Compound	Case	Functional	Remark	Result
α-cristobalite SiO$_2$(101) surface with 4.9 single silanol groups per nm²	Sn atom (bonded to 4 F, and to 2 O of the surface) of intact adsorbed SnF4, areal coverage of 0.61 per square nanometer	r2SCAN ΔSCF on r2SCAN+rVV10 geometries	its lab check passed, but had no case like this; its calibration, in a metal, may not carry over	tin 3d5/2 ionisation energy referred to the adsorbate-free surface's vacuum level after calibration against a single measured line 493.94 eV
bare rutile SnO2(110)	surface Sn atom (bonded to 5 O, and to Cl of the adsorbate; 1.5 Å below the adsorbate-free surface's top heavy atom; one of 2 alike) beside the adsorbed product of the step HfCl4 → HfCl3* + Cl*, coverage 0.78 per nm²	HSE06 ΔSCF on r2SCAN+rVV10 geometries	its lab check passed, but had no case like this; its calibration, in a metal, may not carry over; the product may have lower forms	tin 3d5/2 ionisation energy referred to the adsorbate-free surface's vacuum level after calibration against a single measured line 493.73 eV
adsorbate-free Ir(111)	Sn atom (in C6H18N3Sn; bonded to 3 N, and to Ir of the surface) of reacted Sn(NMe2)4 (split into C6H18N3Sn (on Ir) and C2H6N (on Ir)), areal coverage of 0.98 per square nanometer	r2SCAN ΔSCF on r2SCAN+rVV10 geometries	its lab check passed, but had no case like this; its calibration, in a metal, may not carry over; other products may be lower	Sn 3d5/2 core-level binding energy relative to E$_F$ (calibrated against one experimental peak) 485.76 eV